Simulation summary

Al2 As6 Ga5 Sb1 (space group R3m), +2% strain applied along the [11$\bar{2}$0] axis by GFN1-xTB (tight binding) → strain energy per atom 1.922 meV atom⁻¹, uniaxial stress σ (positive in tension) 1.316 GPa
calcium beryllium fluoride CaBeF$_{4}$ (space group I4$_{1}$/a), shear strain of +1.8% between the [110] and [001] directions by optPBE-vdW → strain energy per atom 0.501 meV atom⁻¹, shear stress 0.788 GPa
BN (space group F-43m), -1% uniaxial strain along [111] by LDA → strain energy per atom 2.117 meV atom⁻¹, uniaxial stress σ (positive in tension) -10.58 GPa
GaAlN2 (space group R3m), +1% uniaxial strain along [11-20], other dimensions held by PBEsol → strain energy per atom 1.228 meV atom⁻¹, uniaxial stress σ (positive in tension) 3.729 GPa
SrPb3S4 (space group R-3m), +0.5% uniaxial strain along [1-100] by r2SCAN+rVV10 → strain energy per atom 0.135 meV atom⁻¹, uniaxial stress σ (positive in tension) 0.327 GPa
hcp Ru, +1.5% strain applied along the [11$\bar{2}$0] axis by PET-OMAD-S (machine-learned potential) → strain energy per atom 4.384 meV atom⁻¹, uniaxial stress σ (positive in tension) 6.986 GPa
Cu2 Ga1 In1 S2 Se2 (space group Fmm2), uniaxially strained by -2.25% along [010], zero transverse strain by PBEsol → strain energy per atom 4.503 meV atom⁻¹, uniaxial stress σ (positive in tension) -3.088 GPa
Pb1 S1 Se1 Sn1 (space group R$\bar{3}$m), ε$_{biax}$ = -2% in the (0001) plane by PBEsol → strain energy per atom 5.265 meV atom⁻¹, average in-plane stress (tensile positive) -1.645 GPa
barium yttrium fluoride BaYF$_{5}$ (space group P4/mmm), -2.25% (001) biaxial strain, out-of-plane dimension fixed by BLYP → strain energy per atom 11.01 meV atom⁻¹, average in-plane stress (tensile positive) -5.472 GPa
copper mercury indium selenide CuHg$_{2}$InSe$_{4}$ (space group I$\bar{4}$), +1% (001) biaxial strain, out-of-plane dimension fixed by r2SCAN → strain energy per atom 1.955 meV atom⁻¹, average in-plane stress (tensile positive) 1.131 GPa
tin cadmium selenide SnCd$_{4}$Se$_{5}$ (space group I$\bar{4}$), +3% (001) biaxial strain, out-of-plane dimension fixed by r2SCAN → strain energy per atom 15.66 meV atom⁻¹, average in-plane stress (tensile positive) 2.577 GPa
L12 Pt$_{3}$Ag, +0.8% strain applied along the [001] axis by EAM (force field) → strain energy per atom 0.385 meV atom⁻¹, uniaxial stress σ (positive in tension) 1.019 GPa
cobalt nickel silicide CoNi$_{3}$Si$_{8}$ (space group Pm$\bar{3}$m), uniaxially strained by -2.25% along [110], zero transverse strain by MACE-MPA-0 (machine-learned potential) → strain energy per atom 6.091 meV atom⁻¹, uniaxial stress σ (positive in tension) -6.728 GPa
Al1 As1 H1 Na1 (space group P6$_{3}$mc), +1% strain applied along the [11$\bar{2}$0] axis by WC → strain energy per atom 0.445 meV atom⁻¹, uniaxial stress σ (positive in tension) 0.838 GPa
H1 Rb1 S1 (space group Cmcm), ε$_{biax}$ = +2% in the (001) plane by SevenNet-l3i5 (machine-learned potential) → strain energy per atom 1.472 meV atom⁻¹, average in-plane stress (tensile positive) 0.410 GPa
zincblende InP, shear strain of +3.6% between the [110] and [001] directions by WC → strain energy per atom 4.415 meV atom⁻¹, shear stress 1.545 GPa